Simulation summary

Q: What does r2SCAN give for Zr2Si (I4/mcm, no. 140)?
A: The single-axis rms displacement u_rms (Zr, 298 K) is 0.061 Å and the single-axis rms displacement u_rms (Si, 298 K) is 0.067 Å.

Task: estimate the r2SCAN result for Sr4RhO6 (R-3c, no. 167).
Answer: single-axis rms displacement u_rms (Sr, 298 K) 0.080 Å, single-axis rms displacement u_rms (Rh, 298 K) 0.059 Å and single-axis rms displacement u_rms (O, 298 K) 0.085 Å

Task: estimate the r2SCAN result for In7GaO12 (C2/c).
Answer: single-axis rms displacement u_rms (In, 298 K) 0.064 Å, single-axis rms displacement u_rms (Ga, 298 K) 0.067 Å and single-axis rms displacement u_rms (O, 298 K) 0.073 Å

Task: estimate the r2SCAN+rVV10 result for MnPS3 (C2/m).
Answer: single-axis rms displacement u_rms (Mn, 298 K) 0.124 Å, single-axis rms displacement u_rms (P, 298 K) 0.095 Å and single-axis rms displacement u_rms (S, 298 K) 0.109 Å

Q: What does r2SCAN give for Sc3GaO6 (R-3, no. 148)?
A: The single-axis rms displacement u_rms (Sc, 298 K) is 0.061 Å, the single-axis rms displacement u_rms (Ga, 298 K) is 0.060 Å and the single-axis rms displacement u_rms (O, 298 K) is 0.070 Å.

Q: What does r2SCAN+rVV10 give for Sr2NI (R-3m)?
A: The single-axis rms displacement u_rms (Sr, 298 K) is 0.093 Å, the single-axis rms displacement u_rms (N, 298 K) is 0.101 Å and the single-axis rms displacement u_rms (I, 298 K) is 0.103 Å.

Task: estimate the r2SCAN result for Cu2SnS3 (Cmc21).
Answer: single-axis rms displacement u_rms (Cu, 298 K) 0.126 Å, single-axis rms displacement u_rms (Sn, 298 K) 0.097 Å and single-axis rms displacement u_rms (S, 298 K) 0.099 Å

Task: estimate the r2SCAN result for orthorhombic perovskite SrZrO3 (Pnma, no. 62).
Answer: single-axis rms displacement u_rms (Sr, 298 K) 0.086 Å, single-axis rms displacement u_rms (Zr, 298 K) 0.058 Å and single-axis rms displacement u_rms (O, 298 K) 0.090 Å